Simulation summary

an extra Ir atom in amorphous SiOCN with 11% H, charge +2, mean over cells' lowest sites by r2SCAN (remark: this method missed its lab check; the glass is a bond-switching model) => distance from Ir to its nearest atom 2.02 Å